DFT results

When a single Ti_Rh defect on a site 2.2 Å under the stepped (211) surface of Rh is calculated with rev-vdW-DF2, the height of Ti above the clean surface's top atoms is -2.15 Å, the displacement of Ti from the lattice site is 0.09 Å, the distance from Ti to the nearest Rh is 2.53 Å, the Bader charge of Ti is 1.41 e and the largest displacement of a host atom is 0.03 Å.
We ran HSE on a single H trapped at an O vacancy in amorphous Ga–Zn–O with an Ga:Zn cation ratio of 2:1 (mean over 4 sites with 2 Ga + 2 Zn around the site, Fermi level at the conduction band minimum, against ½O2 and ½H2) (remark: a learned potential made the glass; not checked against measurements; some of its traps are shallow in r2SCAN, and may ionise in a larger cell) and found that its formation energy (charge -1) is 4.66 eV.
When an O atom (bonded to 2 Ga and 1 Zn; 3.66 Å from the defect) at interstitial H (charge +1; as a hydroxyl; nearest metals Zn at 2.5 Å, Zn at 2.5 Å, In at 2.6 Å, Zn at 2.7 Å and Ga at 3.1 Å) in amorphous form of InGaZnO<sub>4</sub> is calculated with r²SCAN (remark: not checked against measurements; a learned potential made the glass; includes a lasting rearrangement of the glass; without the cell's charged background, about 0.2 eV higher per unit of positive charge; with the core hole its sign may differ), the initial-state O 1s binding-energy shift (relative to its element's mean in the defect-free film) is 0.34 eV and the initial-state O 1s binding-energy shift (relative to the same atom without the defect) is -0.07 eV.
When a nitrogen-for-oxygen substitution (N<sub>O</sub>) in monoclinic hafnium oxide (on the 4e site with 3 Hf + 1 O neighbours at a mean 2.19 Å) is calculated with HSE (remark: not checked against measurements), the zero phonon line (electron capture at charge 0) is 3.54 eV, the relaxation energy (electron capture at charge 0) is 1.30 eV, the mean phonon energy (electron capture at charge 0) is 50 meV, the lower bound on the Huang Rhys factor (electron capture at charge 0) is 25.8, the classical barrier to nonradiative capture (electron capture at charge 0) is 0.96 eV and the emission peak if radiative (electron capture at charge 0) is 2.24 eV.
We ran ωB97M-V//ωB97X-D3(BJ) on the appearance of Cl⁺ from gaseous RuCl(CO) under electron impact (co-products: Ru(CO) + 2 e⁻) (remark: not checked against measurements; a ground state's spin is unsure) and found that its thermochemical threshold energy at 0 K is 16.56 eV.
We ran B2GP-PLYP-D3(BJ)//ωB97X-D3(BJ) on the gas-phase dissociative ionization e⁻ + SiH3(nBu) → SiH2(nBu) + H⁺ + 2 e⁻ (remark: not checked against measurements) and found that its thermochemical threshold energy at 0 K is 17.43 eV.
We ran r2SCAN+rVV10 on a surface Ru atom (bonded to 2 H and 9 Ru; level with the adsorbate-free surface's top heavy atom) beside reacted O3 (split into H2O2 (with H2 from the slab, on Ru) and O (on Ru)) on Ru(0001), with a full layer of H in fcc hollows (coverage 0.99 per nm²) (remark: other products may be lower) and found that its bond length Ru-H is 1.87 Å, its shortest bond length Ru-Ru is 2.58 Å and its longest bond length Ru-Ru is 2.74 Å.
When HF<sub>2</sub>⁻-induced splitting of Ga(OH)F(H<sub>2</sub>O)-OGa(OH)<sub>2</sub>(H<sub>2</sub>O) (Ga<sub>2</sub>O<sub>3</sub> model cluster) at its Ga–O bond under aqueous conditions (3 further explicit waters, etchant at 1 mol/L, a path on which the metal first binds the new group) is calculated with ωB97M-V/SMD//B3LYP-D4 (remark: this method missed its lab check; includes the metal's uptake of water; the metal may hold too few waters; forms with a further bridge, which can be much lower, were left out), the electronic energy of the product complex relative to the separated reactants is -118.4 kJ/mol.
When the reaction O-H* + CoCp2 → O-Co(C5H5)* + CpH (CoCp2 = bis(cyclopentadienyl)cobalt) on amorphous SiO2 with 4.1 OH per nm² (1.45 nm² cell, gas at 10 Pa) is calculated with transition-state theory on r2SCAN+rVV10 (remark: this method missed its lab check on sticking probabilities; a spin crossing wasn't calculated; one patch of a glass that a learned potential made; other bonds change too; the slab has a lower form), the Arrhenius activation energy of the reaction from the adsorbed state (250 °C) is 0.81 eV, the log10 of the prefactor of the reaction from the adsorbed state in s⁻¹ (250 °C) is 12.1, the log10 of the rate constant of the reaction from the adsorbed state in s⁻¹ (250 °C) is 4.3, the log10 of the reverse rate constant in s⁻¹ (250 °C) is 7.6 and the log10 of the reaction probability per collision (250 °C) is -5.3.
We ran RPBE//rev-vdW-DF2 on the reaction cyclo[CCH(O)CH2CH2CCHCH2CH]* → CCHCH2CHCCH2CH2CHO* on Ir(111) (remark: not checked against measurements) and found that its reaction energy (each species adsorbed separately) is -0.07 eV.
We ran harmonic transition-state theory on rev-vdW-DF2 on the reaction Al(Me-amd)I2* → Al(Me-amd)I* + I* on Al/Sc-terminated Al3Sc(111) (Me-amd: N,N'-dimethylacetamidinate) (remark: this method missed its lab check on barriers) and found that its log10 of the backward rate constant in s⁻¹ (300 °C, per site at unit coverages) is 8.6 and its log10 of the reaction probability per collision from the gas (300 °C) is 0.0.
We ran harmonic transition-state theory on r2SCAN+rVV10//rev-vdW-DF2 on *SiH<sub>3</sub> → *SiH<sub>2</sub> + *H on t-MoSi<sub>2</sub>(112) (tetragonal phase, Si-terminated) (remark: the same calculation in rev-vdW-DF2 missed its lab check on barriers; the saddle has no imaginary mode on a rigid slab) and found that its log10 of the forward rate constant in s⁻¹ (200 °C) is 9.2, its log10 of the forward rate constant in s⁻¹ (300 °C) is 9.6, its log10 of the forward rate constant in s⁻¹ (400 °C) is 9.9 and its log10 of the backward rate constant in s⁻¹ (300 °C, per site at unit coverages) is 6.3.
We ran HSE06-D3(BJ)//r2SCAN+rVV10 with a ωB97M-V cluster correction on the reaction Cl* + H* → HCl(g) (recombinative desorption) at the two atoms of one dimer (Si-Cl and Si-H) on otherwise H-covered Si(001)-2×1, strained by +3.0% in its plane (2.51 nm² cell) (remark: r2SCAN+rVV10 missed its lab check on barriers; no saddle was found) and found that its activation barrier is 3.09 eV.
We ran r2SCAN+rVV10 on H2S adsorbed on bare Ni(111) (coverage 1.20 per nm², reacted: split into S (on Ni) and 2 × H (on Ni), 2 S-H bonds opened) (remark: this method missed its lab check; other products may be lower) and found that its reactive adsorption energy from the gas (negative if exothermic) is -3.16 eV.
When an O atom (bonded to 1 Ga and 3 Zn; 3.92 Å from the defect) at interstitial H (charge -1; as H on metal; nearest metals Zn at 1.6 Å, Ga at 2.6 Å, Zn at 2.6 Å, Zn at 3.0 Å and Ga at 3.1 Å) in amorphous Ga-Zn oxide (Ga:Zn = 1:1) is calculated with r²SCAN (remark: not checked against measurements; a learned potential made the glass; usually not the lowest form at this charge; without the cell's charged background, about 0.2 eV higher per unit of positive charge; with the core hole its sign may differ), the initial-state O 1s binding-energy shift (relative to its element's mean in the defect-free film) is -0.29 eV and the initial-state O 1s binding-energy shift (relative to the same atom without the defect) is -0.05 eV.
We ran DFT-LDA on rutile TiO<sub>2</sub> with 2 Gd_Ti and 1 V_O per 12-f.u. cell (lowest arrangement found, stress-free, space group P1, the ideal rutile cell's axes a ≤ b) (remark: not checked against measurements; the rutile cell is partly reconstructed; the rutile cell can't hold a distortion that may lower it; the cell is polar, so this may be a frozen ferroelectric's response; undoped rutile TiO2 comes out much too soft; includes local shifts around the defects) and found that its ionic polarization from formal charges is 15.6 μC/cm².
When an O atom (neighbours Ga at 1.85 Å (which has 3 O), Zn at 1.96 Å (4 O), Zn at 2.02 Å (4 O); 2.94 Å from the defect) at an O vacancy (charge +1; the missing O was bonded to 1 Ga and 2 Zn; nearest metals Ga at 1.7 Å, Zn at 1.9 Å, Zn at 2.3 Å, Zn at 3.3 Å and Zn at 3.6 Å) in amorphous Ga-Zn oxide (Ga:Zn = 1:5) is calculated with r²SCAN (remark: not checked against measurements; a learned potential made the glass; the structure isn't a minimum in HSE06; this form is never the stable one in HSE06), the isotropic ¹⁷O hyperfine coupling is -35.8 MHz, the principal ¹⁷O hyperfine value (smallest in size) is -25.7 MHz, the principal ¹⁷O hyperfine value (middle in size) is -25.9 MHz and the principal ¹⁷O hyperfine value (largest in size) is -55.9 MHz.
We ran r2SCAN-D4/SMD//B3LYP-D4 with no outer waters on the aqueous conversion of [Mg(H2PO4)(H2O)5]⁺ (octahedral, singlet, ligand bound by 1 phosphoryl O, protonated at phosphoryl O ×2) to [Mg(H2PO4)(H2O)4]⁺ (trigonal bipyramidal, singlet, ligand bound by 1 phosphoryl O, protonated at phosphoryl O ×2) (balanced by liquid water; ligand, in any protonation state: phosphate) (remark: not checked against measurements) and found that its standard Gibbs energy change at 25 °C is 14.8 kJ/mol.
When the antipolar Pbca phase of ZrO<sub>2</sub> with Y and Ta substituted on 12.5% and 12.5% of the cation sites, respectively (stress-free, one quasi-random Zr24Y4Ta4O64 cell) is calculated with r2SCAN+rVV10, the effective coordination number of O is 3.3 and the mean bond length of O is 2.140 Å.
When the 180° domain boundary on (10-10) in wurtzite GaN (the zigzag inversion boundary IDB*) is calculated with RPA@r2SCAN on r2SCAN+rVV10 geometries (remark: not checked against measurements; in a short cell, with convergence untested), the wall energy is 337 mJ/m² and the barrier for the whole wall to move one step is 573.0 mJ/m².
We ran RPBE on r2SCAN+rVV10 geometries on one Mg atom on free-standing monolayer 1T-ZrS2 with two S vacancies, one in each face and as close as they can be (remark: not checked against measurements; the empty opening is metastable) and found that its barrier to pass through the sheet from where it lands is 1.54 eV.
We ran HSE06 on r2SCAN geometries on an O atom (bonded to 1 In and 2 Ga; 2.75 Å from the defect) at an O vacancy holding one H (charge +1; as H on metal; the missing O was bonded to 4 In; nearest metals In at 2.1 Å, In at 2.3 Å, In at 2.3 Å, In at 2.5 Å and Ga at 3.5 Å) in amorphous multicomponent oxide with In, Ga and Zn cations in a mole ratio of 3:1:2 (remark: such values missed their lab check; a learned potential made the glass) and found that its quadrupole coupling C_Q of ¹⁷O is 5.82 MHz.
When 3C-SiC:Te (F-43m, [Te] = 3.0×10²¹ cm⁻³, 6.25% of Si sites) (periodic array of neutral dopants, at the undoped r2SCAN lattice, no spin-orbit coupling) is calculated with HSE06 on r2SCAN geometries (remark: not checked against measurements), the band velocity relative to the undoped band's (corrected for the array's band folding, at the Fermi surface) is 0.99, the spectral weight kept by the unfolded band (at the Fermi surface) is 94 %, the share of the band on Te (at the Fermi surface) is 21 % and the share of the band on the replaced atom before doping (at the Fermi surface) is 4.9 %.
We ran r2SCAN+rVV10 on single-layer GeS with the SnS-type structure (at +2% strain along the armchair axis with the other axis held, uniform polarization reversal at fixed lattice, at the transition state) (remark: not checked against measurements) and found that its shortest Ge-S distance (Ge with 5 neighbors) is 2.32 Å and its longest Ge-S distance (Ge with 5 neighbors) is 3.45 Å.
When a complex of a vacant aluminum site and a carbon-for-aluminum substitution (Va<sub>Al</sub>–C<sub>Al</sub>) in alpha-alumina (space group R-3c) (charge -2, atom: O with 3 Al at 1.76 to 1.85 Å, 2.0 Å from the defect) is calculated with HSE06 ΔSCF on r2SCAN geometries (remark: such values missed their lab check), the core-level O 1s binding-energy shift (relative to the perfect crystal) is -1.91 eV.
We ran ωB97X-D3(BJ) on the gas-phase reaction SiCl(CH3)3 + Si(OH)(OSiH3)3 → Si(OH)(CH3)3 + SiCl(OSiH3)3 (second reactant: a molecular model of a lone silanol; surface modeled: silica) and found that its activation entropy at 298 K and 1 bar (from separated reactants, singlet path) is -224.9 J/(mol K) and its zero-point contribution to the activation enthalpy (from separated reactants, singlet path) is 9.1 kJ/mol.
When the gas-phase reaction ReCp(CO)2(NMe3) → ReCp(CO)2 + NMe3 is calculated with a collision-limit estimate on PBE0-D3(BJ) (remark: not checked against measurements), the log10 of an upper bound on the high-pressure rate constant in s⁻¹ (200 °C) is 0.6, the log10 of an upper bound on the high-pressure rate constant in s⁻¹ (300 °C) is 3.9 and the log10 of an upper bound on the high-pressure rate constant in s⁻¹ (400 °C) is 6.2.
We ran DFT-LDA on SrHfO<sub>3</sub> in its perovskite form (stress-free, space group Pnma, pseudocubic axes a ≤ b ≤ c) (remark: not checked against measurements) and found that its mean bond angle at the anions that join octahedra is 155.5 degrees and its largest deviation of a cell angle from 90° is 0.5 degrees.
When interstitial nickel (Ni<sub>i</sub>) in ferroelectric lithium tantalate (space group R3c) is calculated with r²SCAN (remark: a lower state may be missing), the unpaired electrons (charge +4) is 0.0, the unpaired electrons (charge +3) is 1, the unpaired electrons (charge +2) is 2, the unpaired electrons (charge 0) is 0.0, the local moment on the Ni atom (charge +3, in its PAW sphere) is 0.83 μB and the local moment on the Ni atom (charge +2, in its PAW sphere) is 1.58 μB.
When the reaction BuCCH → C6H9* + H* (by C-H scission, on the surface's metal atoms; BuCCH = 1-hexyne) on clean TiN(100) surface (1.16 nm² cell, gas at 10 Pa) is calculated with transition-state theory on optB88-vdW//r2SCAN+rVV10 (remark: r2SCAN+rVV10 missed its lab check on sticking probabilities), the Arrhenius activation energy of the reaction from the adsorbed state (250 °C) is 1.04 eV, the log10 of the rate constant of the reaction from the adsorbed state in s⁻¹ (250 °C) is 4.0, the log10 of the reverse rate constant in s⁻¹ (250 °C) is 7.1 and the log10 of the reaction probability per collision (250 °C) is -5.6.
We ran HSE06 on r2SCAN+rVV10 geometries on perovskite LaScO3 ((111) film at -2% biaxial strain, space group P21/c) (remark: not checked against measurements) and found that its calculated band gap is 5.85 eV.
We ran r2SCAN+rVV10 on Sn-substitutional In in freestanding ML 1T-SnSe<sub>2</sub> (remark: such values missed their lab check) and found that its transition level above valence band (+2/+1) is -0.55 eV, its transition level below conduction band (+2/+1) is 1.65 eV, its transition level relative to the vacuum level (+2/+1) is -6.89 eV, its transition level above valence band (+1/-1) is 0.29 eV, its transition level below conduction band (+1/-1) is 0.82 eV and its transition level relative to the vacuum level (+1/-1) is -6.05 eV.